Computed values

When W(i) in monoclinic HfO2 (#14) (charge -1, spin 1/2, about C1 symmetry, nucleus: O with 4 Hf at 2.15 to 2.26 Å, 3.03 Å from the atom with the most spin) is calculated with HSE, the net p spin on the atom (in its PAW sphere) is 0.031 electrons.
When the Al(Si)–Cu(i) center in low quartz (SiO2) (charge -1, spin 1/2, about C2 symmetry, nucleus: O with 2 Si at 1.59 to 1.65 Å, 3.54 Å from the atom with the most spin, mean of 2 alike) is calculated with HSE (remark: this charge is never the stable one), the net p spin on the atom (in its PAW sphere) is 0.007 electrons.
We ran HSE on Al(Si) in orthorhombic Si2N2O (#36) (charge 0, spin 1/2, about C1 symmetry, nucleus: O with 2 Si at 1.61 to 1.64 Å, 2.72 Å from the atom with the most spin) and found that its net p spin on the atom (in its PAW sphere) is 0.024 electrons.
When the F(O)–V(Zn) center in wurtzite ZnO (charge +1, spin 1, about Cs symmetry, nucleus: O with 4 Zn at 1.95 to 1.98 Å, 3.03 Å from the atom with the most spin, mean of 2 alike) is calculated with HSE, the net p spin on the atom (in its PAW sphere) is 0.028 electrons.
We ran HSE on a vacancy of N next to interstitial H in wurtzite GaN (P63mc) (charge +1, spin 1/2, about Cs symmetry, nucleus: N with 4 Ga at 1.90 to 1.96 Å, 3.89 Å from the atom with the most spin, mean of 2 alike) (remark: this charge is never the stable one) and found that its net p spin on the atom (in its PAW sphere) is 0.004 electrons.
We ran HSE on a vacancy of Al in wurtzite AlN (P63mc) (charge -1, spin 1, about Cs symmetry, nucleus: N with 3 Al at 1.87 to 1.89 Å, with the most spin, mean of 2 alike) and found that its net p spin on the atom (in its PAW sphere) is 0.495 electrons.
We ran HSE on Zn on In's site in bixbyite In2O3 (Ia-3) (charge +1, spin 1, on the In site with 6 O at a mean 2.19 Å, about C2 symmetry, nucleus: O with 4 In at 2.14 to 2.29 Å, 2.66 Å from the atom with the most spin, mean of 2 alike) (remark: a lower, rearranged state exists) and found that its net p spin on the atom (in its PAW sphere) is 0.088 electrons.
When the C(O)–H(i) center in monoclinic hafnium zirconium oxide HfZrO4 (#7) (polar orthorhombic phase, Hf and Zr in alternate (001) planes, charge 0, spin 1/2, on the O site with 2 Hf and 1 Zr at a mean 2.11 Å, about C1 symmetry, nucleus: O with 2 Hf at 2.05 to 2.16 Å and 1 Zr at 2.15 Å, 2.83 Å from the atom with the most spin) is calculated with HSE (remark: this charge is never the stable one), the net p spin on the atom (in its PAW sphere) is 0.014 electrons.
We ran HSE on Cu(Zr) in monoclinic ZrO2 (charge -2, spin 1/2, about C1 symmetry, nucleus: O with 1 Cu at 2.10 Å and 3 Zr at 2.14 to 2.26 Å, 2.1 Å from the atom with the most spin) and found that its net p spin on the atom (in its PAW sphere) is 0.055 electrons.
We ran HSE on the B(Si)–V(N) center in beta-Si3N4 (charge -1, spin 1/2, on the N site with 3 Si at a mean 1.73 Å, about Cs symmetry, nucleus: N with 3 Si at 1.70 to 1.83 Å, 1.83 Å from the atom with the most spin) (remark: this charge is never the stable one) and found that its net p spin on the atom (in its PAW sphere) is 0.042 electrons.
When O(C) in cubic C (#227) (charge -1, spin 1/2, about Cs symmetry, nucleus: O with 2 C at 1.39 Å, part of the defect, 2.03 Å from the atom with the most spin) is calculated with HSE, the net p spin on the atom (in its PAW sphere) is 0.077 electrons.
When the V(O)–V(O) center in sapphire (Al2O3) (charge -1, spin 1/2, about Ci symmetry, nucleus: O with 4 Al at 1.84 to 1.97 Å, 3.04 Å from the atom with the most spin, mean of 2 alike) is calculated with HSE, the net p spin on the atom (in its PAW sphere) is 0.007 electrons.
We ran HSE on interstitial H in cubic Y2O3 (Ia-3) (charge 0, spin 1/2, about C3 symmetry, nucleus: O with 4 Y at 2.26 to 2.32 Å and 1 H at 2.44 Å, 2.44 Å from the atom with the most spin, mean of 3 alike) (remark: this charge is never the stable one) and found that its net p spin on the atom (in its PAW sphere) is 0.063 electrons.
When V(La) in hexagonal La2O3 (#164) (charge -2, spin 1/2, about Cs symmetry, nucleus: O with 4 La at 2.36 to 2.55 Å and 1 O at 2.41 Å, part of the defect, 2.41 Å from the atom with the most spin) is calculated with HSE (remark: this charge is never the stable one; the state is in doubt), the net p spin on the atom (in its PAW sphere) is 0.250 electrons.
We ran HSE on Zn on Ga's site next to Zn on Ga's site in InGaZnO4 (P2/m) (Ga and Zn ordered in rows, charge -1, spin 1/2, about Cs symmetry, nucleus: O with 1 Zn at 1.98 Å and 3 In at 2.17 Å, 2.87 Å from the atom with the most spin) and found that its net p spin on the atom (in its PAW sphere) is 0.030 electrons.